PBEsol predicts that Ba2CuZn (R3m) has an elastic constant C<sub>13</sub> of 7.55 GPa, an elastic constant C<sub>33</sub> of 18.86 GPa, an elastic constant C<sub>44</sub> of 4.38 GPa, a Drude plasma energy ħω_p averaged over directions of 3.618 eV, an unscreened plasma energy in the basal plane of 3.922 eV and a c-axis Drude plasma frequency of 2.914 eV.